First-principles data

PBEsol gives the (10-10) surface of MgNi2O3 (P-3m1) (10.3 Å film) an average distance from each atom to its closest neighbor of 1.960 angstrom, a slab thickness between the outermost nuclei of 8.998 angstrom and a smallest interatomic separation of 1.829 angstrom.
PBEsol predicts that the (010) facet of FeCoNi (Imm2) (d_slab = 5.3 Å) has an average distance from each atom to its closest neighbor of 2.433 angstrom, a slab thickness between the outermost nuclei of 3.477 angstrom and a smallest interatomic separation of 2.425 angstrom.
PBE gives the (001) facet of W2MoSi6 (Immm) (d_slab = 4.8 Å) an average distance from each atom to its closest neighbor of 2.556 angstrom, a slab thickness between the outermost nuclei of 3.141 angstrom and a smallest interatomic separation of 2.551 angstrom.
PBE gives the (001) facet of C49 titanium disilicide (d_slab = 8.9 Å) an average distance from each atom to its closest neighbor of 2.479 angstrom, a slab thickness between the outermost nuclei of 7.402 angstrom and a smallest interatomic separation of 2.371 angstrom.
PBEsol predicts that the (010) surface of VTaO4 (Cmmm) (6.7 Å film) has an average distance from each atom to its closest neighbor of 1.920 angstrom, a slab thickness between the outermost nuclei of 6.110 angstrom and a smallest interatomic separation of 1.870 angstrom.
PBE gives the (111) surface of L12 PtNi3 (Pm-3m) (4.2 Å film) an average distance from each atom to its closest neighbor of 2.513 angstrom, a slab thickness between the outermost nuclei of 2.131 angstrom and a smallest interatomic separation of 2.491 angstrom.
LDA gives the (10-10) facet of MnNiS2 (R-3m) (d_slab = 5.8 Å) (remark: doubtful) an average distance from each atom to its closest neighbor of 2.142 angstrom, a slab thickness between the outermost nuclei of 6.141 angstrom and a smallest interatomic separation of 2.086 angstrom.
rev-vdW-DF2 predicts that an ultrathin sheet of ordered MoS0.5Te1.5 (Pmc2_1) (2-layer) has an average distance from each atom to its closest neighbor of 2.570 angstrom, a separation of the outermost nuclei along the surface normal of 10.76 angstrom and an average interlayer distance d of 6.989 angstrom.
PBEsol predicts that the (001) facet of beta-silver(I) telluride (d_slab = 3.8 Å) has an average distance from each atom to its closest neighbor of 2.641 angstrom, a slab thickness between the outermost nuclei of 1.586 angstrom and a smallest interatomic separation of 2.641 angstrom.
PBEsol predicts that a (110) film of PtAgCuZn (about 9 Å thick (on the ordered crystal's own axes), with Cd for the outermost Ag) has an average distance from each atom to its closest neighbor of 2.592 angstrom, a separation of the outermost nuclei along the surface normal of 7.421 angstrom and a distance from a substituted site to the nearest host atom in the film of 2.744 angstrom.
PBE predicts that the (010) facet of Ni3P2Cl2 (C2/m) (d_slab = 4.7 Å) has an average distance from each atom to its closest neighbor of 2.213 angstrom, a slab thickness between the outermost nuclei of 3.978 angstrom and a smallest interatomic separation of 2.145 angstrom.
r2SCAN gives MgZnHf2O6 (R3) (remark: doubtful) an average distance from each atom to its closest neighbor of 2.020 angstrom.
PBEsol gives the (010) facet of CoNiRu (Imm2) (d_slab = 7.1 Å) an average distance from each atom to its closest neighbor of 2.422 angstrom, a slab thickness between the outermost nuclei of 5.231 angstrom and a smallest interatomic separation of 2.376 angstrom.
PBEsol gives the (110) facet of B1 aluminium nitride (d_slab = 4.3 Å) an average distance from each atom to its closest neighbor of 1.985 angstrom, a slab thickness between the outermost nuclei of 2.796 angstrom and a smallest interatomic separation of 1.970 angstrom.
PBEsol predicts that the (100) surface of Cd5S2Se2Te (Imm2) (8.6 Å film) has an average distance from each atom to its closest neighbor of 2.548 angstrom, a slab thickness between the outermost nuclei of 7.492 angstrom and a smallest interatomic separation of 2.467 angstrom.
PBE predicts that the (010) facet of MoSi2C3 (Imm2) (d_slab = 19.3 Å) has an average distance from each atom to its closest neighbor of 1.881 angstrom, a slab thickness between the outermost nuclei of 17.78 angstrom and a smallest interatomic separation of 1.772 angstrom.
PBE+D3(BJ) gives an ultrathin sheet of β-indium(II) selenide (1L nanosheet) an average distance from each atom to its closest neighbor of 2.656 angstrom, a separation of the outermost nuclei along the surface normal of 5.384 angstrom and a cell length a of 4.013 angstrom.
PBEsol predicts that the (110) facet of ordered Hf0.5Ti0.5Si2 (F222) (d_slab = 6.3 Å) has an average distance from each atom to its closest neighbor of 2.482 angstrom, a slab thickness between the outermost nuclei of 5.609 angstrom and a smallest interatomic separation of 2.415 angstrom.
PBE gives a (100) film of MoPt (about 9 Å thick ({0001} on the underlying hexagonal axes), with Fe for the outermost Mo) an average distance from each atom to its closest neighbor of 2.663 angstrom, a separation of the outermost nuclei along the surface normal of 6.628 angstrom and a distance from a substituted site to the nearest host atom in the film of 2.655 angstrom.
PBE predicts that the (010) facet of ordered TaAs0.5P0.5 (Imm2) (d_slab = 3.4 Å) has an average distance from each atom to its closest neighbor of 2.465 angstrom, a slab thickness between the outermost nuclei of 4.820 angstrom and a smallest interatomic separation of 2.427 angstrom.
r2SCAN predicts that the (001) facet of B20 iron monosilicide (d_slab = 11.1 Å) (remark: doubtful) has an average distance from each atom to its closest neighbor of 2.273 angstrom, a slab thickness between the outermost nuclei of 9.579 angstrom and a smallest interatomic separation of 2.255 angstrom.
PBEsol predicts that the (100) facet of Sc5AlN6 (C2/m) (d_slab = 6.6 Å) has an average distance from each atom to its closest neighbor of 2.125 angstrom, a slab thickness between the outermost nuclei of 4.306 angstrom and a smallest interatomic separation of 2.090 angstrom.
PBEsol predicts that the (11-20) facet of CoPd (P-6m2) (d_slab = 6.6 Å) has an average distance from each atom to its closest neighbor of 2.429 angstrom, a slab thickness between the outermost nuclei of 5.448 angstrom and a smallest interatomic separation of 2.301 angstrom.
PBEsol predicts that a slab model of the (0001) surface of Li5In4 (~9 Å thick ({111} of the parent cubic lattice), outermost Li replaced by Cd) has an average distance from each atom to its closest neighbor of 2.833 angstrom, a separation of the outermost nuclei along the surface normal of 8.044 angstrom and a distance from a substituted site to the nearest host atom in the film of 2.840 angstrom.
PBEsol predicts that the (110) facet of zincblende gallium(III) arsenide (F-43m) (d_slab = 16.0 Å) has an average distance from each atom to its closest neighbor of 2.453 angstrom, a slab thickness between the outermost nuclei of 14.58 angstrom and a smallest interatomic separation of 2.435 angstrom.
PBE+D3(BJ) predicts that an ultrathin sheet of Sb2Se2Te (R3m) (2-layer) has an average distance from each atom to its closest neighbor of 2.908 angstrom, a separation of the outermost nuclei along the surface normal of 16.58 angstrom and an average interlayer distance d of 9.619 angstrom.
PBEsol predicts that the (001) surface of MgCuAl2 (Cmcm) (10.6 Å film) has an average distance from each atom to its closest neighbor of 2.518 angstrom, a slab thickness between the outermost nuclei of 9.726 angstrom and a smallest interatomic separation of 2.457 angstrom.
PBEsol gives the (010) surface of BaAg2SnSe4 (I222) (7.4 Å film) an average distance from each atom to its closest neighbor of 2.617 angstrom, a slab thickness between the outermost nuclei of 6.823 angstrom and a smallest interatomic separation of 2.509 angstrom.
PBE predicts that the (111) facet of Al3Zn (Pm-3m) (d_slab = 7.0 Å) has an average distance from each atom to its closest neighbor of 2.837 angstrom, a slab thickness between the outermost nuclei of 4.649 angstrom and a smallest interatomic separation of 2.830 angstrom.
r2SCAN gives the (11-20) facet of α-nickel monosulfide (P6_3/mmc) (d_slab = 3.4 Å) an average distance from each atom to its closest neighbor of 2.211 angstrom, a slab thickness between the outermost nuclei of 2.004 angstrom and a smallest interatomic separation of 2.211 angstrom.
PBE predicts that the (10-11) facet of Hf2P2S (P-3m1) (d_slab = 12.4 Å) has an average distance from each atom to its closest neighbor of 2.466 angstrom, a slab thickness between the outermost nuclei of 11.55 angstrom and a smallest interatomic separation of 2.200 angstrom.
PBE gives the (010) facet of ordered W0.6Mo0.4 (Fmmm) (d_slab = 6.7 Å) an average distance from each atom to its closest neighbor of 2.685 angstrom, a slab thickness between the outermost nuclei of 4.355 angstrom and a smallest interatomic separation of 2.674 angstrom.